Compound; Space group; Method; n(Yb 5d) per atom summed over filled states; VBM-referenced center of mass of the occupied Yb 5d partial DOS [eV]; n(Yb 4f) per atom summed over filled states; VBM-referenced center of mass of the occupied Yb 4f partial DOS [eV]; n(Fe 3d) per atom summed over filled states; VBM-referenced center of mass of the occupied Fe 3d partial DOS [eV]
Yb3Fe5O12; Ia-3d; r²SCAN+U; 1.1; -3.73; 13.1; -1.72; 5.7; -5.51